Computed values

crystal & symmetry & case & theory & cleavage energy E$_{cl}$ [meV/Å²] & filled surface-state position with respect to the VB maximum [eV] & depth of empty surface states below the conduction band minimum [eV] & mean in-plane tensile surface stress [N/m] \\
\hline
monoclinic C$_{3}$H$_{4}$KN$_{7}$O(001) slab & P2$_{1}$ & outermost layer H, subsurface HNO & r2SCAN+rVV10 & 54.4 & 0.61 & 0.30 & 0.1 \\